Computed values

r2SCAN predicts that Al substituting for Ru at the Σ9 (221)[1-10] symmetric tilt grain boundary in CsCl-type RuAl (substituting for Ru 1.3 Å from the boundary plane, one antisite atom per 0.80 nm²) (remark: not checked against measurements) has a segregation energy from a substitutional site in bulk RuAl (negative if bound) of -0.83 eV.